Calculations on ZrSnS₂Se₂ (P3m1, #156) (+1.2% isotropic strain within the (0001) plane) with rev-vdW-DF2 yield a directional harmonic mean hole mass ⟨1/mh*⟩⁻¹ of 0.604 m₀, a strain energy Es of 2.803 meV atom⁻¹ and an average in-plane normal stress (+ tensile, − compressive) of 1.577 GPa.
Calculations on HMnOCl (Cmc2₁, #36) with DFT-PBEsol yield a magnetic moment per atom of 0.00 μ_B/atom.
Calculations on Cd₂ZnS₂Se (P3m1, #156) (at a pressure of 4.5 GPa) with Stillinger-Weber (force field) (remark: without LO-TO splitting) yield a highest phonon wavenumber at q = 0 (without LO–TO splitting) of 448 cm⁻¹.
Calculations on Hf6RuRh (I4/mmm) with DFT-PBEsol yield an E_f of -0.37 eV/atom.
With DFT-PBEsol, we obtain for TiPdGe (F-43m) an E_f of -0.67 eV/atom.
Calculations on Au₂Ag₃ (R3̄m, #166) with DFT-r2SCAN yield an E_f of -0.05 eV/atom.
Calculations on ZrCu₄Ga (F4̄3m, #216) with DFT-r2SCAN yield a ρ of 8.363 g/cm³, an average nearest-neighbor distance of 2.582 Å, an a of 6.908 Å and a ⟨d⟩ from the Ga site to its 16 NNs of 2.896 Å.
With DFT-HSE06, we obtain for cubic Y₂O₃ (Ia3̄, #206) a computed minimum direct energy gap of 5.687 eV. As measured, Y2O3 (Ia-3) has a band gap of 5.6 eV (cubic).
With AM05, we obtain for Mn₄Si₇ (P4̄c2, #116) ([001] axis strained uniaxially by +0.8%) a directional harmonic mean hole mass ⟨1/mh*⟩⁻¹ of 1.902 m₀.
With DFT-PBEsol, we obtain for Ga₇N₃As₄ (R3m, #160) a D(E) averaged from about 0.4 eV below to about 0.4 eV above EF of 0.079 states/eV per atom.
Calculations on LuAlTa₂N₄O₂ (Fmm2, #42) with MACE-MPA-0+D3(BJ) (machine-learned potential) yield a volume of 12.1 Å³ per atom.
Calculations on HfNbPtS₆ (P3m1, #156) with SCAN+rVV10 yield a D(E) averaged from about 0.2 eV below to about 0.2 eV above EF of 0.261 states/eV per atom.